[HSEsol, of the electrons alone, at long wavelengths] rhombohedral ordered ZnTe0.25Se0.75 [R3m, No. 160]: birefringence = 0.011, refractive index = 2.555
[r2SCANh, of the electrons alone, at long wavelengths] BiBO3 [P21/c]: birefringence = 0.091, refractive index = 2.000